V_N + 2F defect close to the interface of Si₃N₄ on the polar faces of GaN, 1.4 Å into the GaN from interface 1, the Ga face, (0001), of GaN against Si3N4; r2SCAN (remark: one site in one model; the defect moves or rebonds away from this site; not checked against measurements); E_pass (vs. F₂ molecules, EF at GaN midgap, exothermic if negative) -7.53 eV; passivation reaction energy (negative if exothermic) from 2 HF, releasing H2 (Fermi level at mid-gap of GaN) -1.90 eV